{"compound": "HCl* on Co/Si-terminated CoSi(100) with Si* preadsorbed at 16.2 nm⁻²", "system": "in-plane cell area 1.17 nm²", "method": "r2SCAN+rVV10//rev-vdW-DF2", "remark": "the same calculation in rev-vdW-DF2 missed its lab check on clean surfaces; the surface itself rearranges; the layer rearranges into a lower form than its reference; the layer is metastable; the slab's lower magnetic state isn't used; it binds differently on the clean surface", "ΔE_ads relative to the clean surface (positive = weaker adsorption) [eV]": -0.21}
{"compound": "Ru(Me-amd)2(CO)2 adsorbed on Ru(10-15) precovered with 5.9 CO per nm²", "system": "1.69 nm² cell, Me-amd: N,N'-dimethylacetamidinate", "method": "r2SCAN+rVV10//rev-vdW-DF2", "remark": "the same calculation in rev-vdW-DF2 missed its lab check on clean surfaces; an adsorbed state may be short-lived", "ΔE_ads relative to the clean surface (positive = weaker adsorption) [eV]": 0.25}
{"compound": "MoOI2 adsorbed on Mo(110) precovered with 14.3 Si per nm²", "system": "1.12 nm² cell", "method": "r2SCAN+rVV10//rev-vdW-DF2", "remark": "the same calculation in rev-vdW-DF2 missed its lab check on clean surfaces; the surface itself rearranges; an adsorbed state may be short-lived", "ΔE_ads relative to the clean surface (positive = weaker adsorption) [eV]": 2.62}
{"compound": "H₂ on acac-precovered Rh(111) (1.3 acac/nm²)", "system": "1.57 nm² cell, acac: acetylacetonate", "method": "optB88-vdW//rev-vdW-DF2", "remark": "the same calculation in rev-vdW-DF2 missed its lab check on clean surfaces; it may split as it lands; the clean surface's cell may differ in width", "ΔE_ads relative to the clean surface (positive = weaker adsorption) [eV]": 0.01}